{"formula": "Al6Ba5", "sg": "P-6m2", "case": "Rb_Ba center (5-fold site), 1 of 15 replaced", "xc": "MACE-MPA-0 (machine-learned potential)", "ΔE_sub [eV]": 1.09}
{"formula": "Al2BP2As", "sg": "P3m1", "case": "Sb substituting for P (next to 1 B), 1 in 18", "xc": "DSH", "calculated largest Eg near the Fermi energy [eV]": 1.648, "calculated occupied-unoccupied gap [eV]": 1.648}
{"formula": "pentafluorophenylsilver", "sg": "Cmcm", "case": "B_C center (site 1 of 4), doped with 8.33% boron", "xc": "HSE06+D3", "average bond length at the dopant site (2 nearest neighbors) [angstrom]": 1.539, "per-atom volume change ΔV/V0 [%]": 1.923}
{"formula": "Al3Ru6Ta2Ti", "sg": "P-3m1", "case": "W_Ta center, doped with 12.5% tungsten", "xc": "r2SCAN+SOC", "density of states within about 0.4 eV of the Fermi energy [states/eV per atom]": 0.425}